Computed values

1. As2AuBa2Li in P-6m2, #187, under biaxial strain of -1% in the (10-10) plane: vdW-DF3-opt2 density of states N(E) averaged over approximately EF ± 0.2 eV 0.025 states/eV per atom
2. AlHfPdPt in F-43m, #216: DFT (r2SCAN) density of states N(E) averaged over approximately EF ± 0.2 eV 0.506 states/eV per atom, average electron speed at the Fermi level 5.327 10⁵ m/s, Drude plasma energy ħω_p averaged over directions 4.957 eV, directionally averaged resistivity–mean free path product 11.60 10⁻¹⁶ Ω m²
3. Nb4GeC2Sb in P-6m2: LAK density of states N(E) averaged over approximately EF ± 0.2 eV 0.490 states/eV per atom
4. Ag4Pd4Pt in I4/mmm, #139, +2% uniaxial deformation along [001]: DFT (PBEsol) density of states N(E) averaged over approximately EF ± 0.2 eV 0.541 states/eV per atom, strain energy 1.540 meV atom⁻¹, uniaxial stress σ (positive in tension) 1.712 GPa
5. In2Te in R-3m, #166: SCAN+rVV10 density of states N(E) averaged over approximately EF ± 0.2 eV 0.324 states/eV per atom
6. hcp Fe in P63/mmc, -1.5% biaxial strain in the (11-20) plane: DFT (r2SCAN) density of states N(E) averaged over approximately EF ± 0.2 eV 1.105 states/eV per atom, average electron speed at the Fermi level 3.934 10⁵ m/s, strain energy 9.479 meV atom⁻¹, mean in-plane normal stress in the tension-positive convention -10.65 GPa
7. PdPt6Ti in P4/mmm, #123: DFT-LDA density of states N(E) averaged over approximately EF ± 0.2 eV 0.900 states/eV per atom
8. N4Nb2RuTi in P-3m1, #164: DFT (PBEsol) density of states N(E) averaged over approximately EF ± 0.2 eV 0.593 states/eV per atom, Hill-averaged shear modulus GH 170.1 GPa, isotropic Young's modulus in the Voigt–Reuss–Hill (VRH) scheme 433.6 GPa, stiffness matrix element C11 501.3 GPa, stiffness matrix element C12 216.1 GPa, stiffness matrix element C13 188.9 GPa
9. Au4LaPd in F-43m, #216: vdW-DF2 density of states N(E) averaged over approximately EF ± 0.2 eV 0.573 states/eV per atom
10. AlN2Ti7 in Fm-3m, #225: r2SCAN+SOC density of states N(E) averaged over approximately EF ± 0.2 eV 0.998 states/eV per atom
11. FeTi4 in I4/m, #87, under biaxial strain of -0.8% in the (001) plane: BEEF-vdW density of states N(E) averaged over approximately EF ± 0.2 eV 1.352 states/eV per atom, strain energy 1.954 meV atom⁻¹, mean in-plane normal stress in the tension-positive convention -1.923 GPa
12. MgHfZn4 in P6/mmm: DFT-LDA density of states N(E) averaged over approximately EF ± 0.2 eV 0.289 states/eV per atom